Calculated properties

CaBiS2Br in C2/m, +3% biaxial strain in the (010) plane, other dimensions held | r²SCAN | static εr 18.4
MgZnCd2S2Se2 in Pm | PBEsol (remark: doubtful) | static εr 9.5
NaCl2F in P4/mmm | LDA | static εr 10.4
Cu2SiS2Te in Imm2, at p = 12 GPa | PBEsol (remark: doubtful) | static εr 12.3
Ca2PtO4 in Cmmm | r²SCAN | static εr 9.5
CsK4Cl5 in Immm | r²SCAN+D4 | static εr 5.5
Fr2Se3 in Cmc2_1 | PBEsol (remark: doubtful) | static εr 9.6
InGaAl3P5 in Imm2, (001) in-plane biaxial strain of +1% | PBEsol | static εr 11.7
CaZrF6 in R-3, constrained to the CaTiF6 lattice | PBEsol | static εr 6.2
LuInSi2O7 in C2 | r²SCAN | static εr 8.5
chalcopyrite ZnSiN2 | PBEsol | static εr 9.5
Rb2ZrCl4Br2 in I4/m | PBEsol | static εr 7.4
Cs2GeCl5I in I4mm, -0.75% biaxial strain in the (110) plane | PBEsol (remark: doubtful) | static εr 7.6
SrS3 in P-421m | r²SCAN+D3(BJ) | static εr 12.6
NaBaCaAgBr6 in R3 | r²SCAN | static εr 7.2
K2SeS in P6_3mc, (0001) in-plane biaxial strain of +4.5% | r²SCAN | static εr 7.8
MgGeP2O8 in C2/m | PBEsol | static εr 9.1
Ag2H6N2IBr in Pm | PBEsol | static εr 7.1
Cd5STe4 in I-4 | PBEsol (remark: doubtful) | static εr 11.9
Ba2Se3 in Cmc2_1 | PBEsol (remark: doubtful) | static εr 28.9
Li2ScYSe4 in P2/m | PBEsol (remark: doubtful) | static εr 20.9
Rb2AcBiS4 in P2/m, at p = 4 GPa | PBEsol | static εr 21.9
Ba4In2AlGaO10 in Imm2 | PBEsol | static εr 17.9
LiTlZrF6 in P312, (0001) in-plane biaxial strain of +3% | r²SCAN | static εr 9.5
ScAsO3 in R3m | r²SCAN+D3(BJ)-ATM | static εr 9.2
scheelite-type LuVO4 in I41/a, +1% biaxial strain in the (110) plane, other dimensions held | PBEsol | static εr 17.6
AgCuAl2Te4 in I-42m | PBEsol (remark: doubtful) | static εr 11.8
Al5As3Se3 in Pmm2 | PBEsol (remark: doubtful) | static εr 10.3
Na2SrPbCl6 in R3, +2.25% shear, axes [11-20] and [1-100] | PBEsol | static εr 8.1
Mg2Cd3Te5 in I-4m2, under uniaxial strain of +2.4% in the [100] direction, other dimensions fixed | r²SCAN | static εr 9.5
HfZrGe2O8 in I-4m2, +3% biaxial strain in the (100) plane | PBEsol | static εr 17.8
LiAgPb2I6 in R3 | r²SCAN | static εr 20.9